Q: What does r²SCAN with the RPA's correction give for Pt1 Y1 (space group P6_3/mmc, no. 194)?
A: The mean formation energy of a set of vacancies (RPA-corrected) is 2.00 eV.